Within LAK, A15 Nb3Ge is found to have a density of electronic states g(E) within roughly 0.4 eV on either side of the Fermi level of 1.064 states/eV per atom.
IrCo2Al3 [P4/mmm] was studied in BEEF-vdW, where its density of electronic states g(E) within roughly 0.4 eV on either side of the Fermi level equals 0.363 states/eV per atom, its near-EF spin polarization equals 16.04 % and its maximum local spin moment equals 0.204 μB.